First-principles data

We ran r²SCAN+rVV10 on ZnTeO<sub>4</sub> (No. 13) and found that its G-modulus is 70 GPa and its elastic modulus is 183 GPa.

We ran r²SCAN on Lu<sub>2</sub>TiO<sub>5</sub> (No. 40) and found that its G-modulus is 55 GPa and its elastic modulus is 147 GPa.

When LiHfON (No. 123) is calculated with r²SCAN, the G-modulus is 164 GPa and the elastic modulus is 393 GPa.

When YZr<sub>4</sub>Ru<sub>5</sub> (No. 123) is calculated with r²SCAN, the G-modulus is 81 GPa and the elastic modulus is 210 GPa.

When BaPdAs (P-6m2) is calculated with r²SCAN, the G-modulus is 27 GPa and the elastic modulus is 70 GPa.

When AlB2-type YbSi<sub>2</sub> is calculated with r²SCAN, the G-modulus is 40 GPa and the elastic modulus is 103 GPa.

We ran PBEsol on Sc2Mo (P4/nmm) and found that its G-modulus is 41 GPa and its elastic modulus is 106 GPa.

We ran r²SCAN on Rb3AuPb4 (Pmmn) and found that its G-modulus is 7 GPa and its elastic modulus is 18 GPa.